Simulation summary

orthorhombic Al1 N4 Sc1 Y2 [Pmm2, #25] was studied in DFT-LDA (remark: doubtful: it includes the strain energy of another functional's geometry), where its enthalpy of formation equals -2.08 eV/atom. Within HSE06+D3(BJ), C10H6Br2AgCl4N2 [P-1] (at 1 GPa) (remark: doubtful: the cell isn't fully relaxed) is found to have a cell volume per atom of 14.2 Å^3/atom. monoclinic C6H8As2O4 [P21/c, #14] was studied in r²SCAN+D3(BJ), where its N(E) within ~0.4 eV of EF equals 0.034 states/eV per atom. tetragonal Ga2 La1 Pt2 [P4/nmm, #129] was studied in DFT (PBEsol), where its N(E) within ~0.2 eV of EF equals 0.729 states/eV per atom. Within DFT (PBEsol), trigonal Co1 O6 Pd1 Sr1 [P-31c, #163] is found to have a N(E) within ~0.4 eV of EF of 0.616 states/eV per atom, a spin polarization near the Fermi level of -45.39 %, a highest spin magnetic moment among all atomic sites of 1.176 μ_B and an E − E(P312 ordering) of -0.571 meV per atom. Within RPA@r²SCAN, ZnTiN2 [I-42d] (remark: doubtful: it includes the strain energy of another functional's geometry) is found to have an enthalpy of formation of -0.87 eV/atom. Within DFT (r2SCAN), trigonal Ag4 In3 Sb1 Sn2 [P3m1, #156] (remark: doubtful) is found to have a unit-cell edge length c of 13.51 Å. triclinic C6H14As4O4Te2 [P-1, #2] was studied in HSE06+D3(BJ), where its me* equals 1.02 m0.